When BaCdF4 [R-3m, no. 166] is calculated with PET-MAD-S 1.6 (machine-learned potential) (remark: without LO-TO splitting), the maximum zone-center phonon frequency (no LO-TO splitting) is 343 1/cm.

When wurtzite aluminum phosphide [P63mc, no. 186] (+2% biaxial strain in the (0001) plane) is calculated with MACE-MPA-0 (machine-learned potential) (remark: without LO-TO splitting), the maximum zone-center phonon frequency (no LO-TO splitting) is 388 1/cm.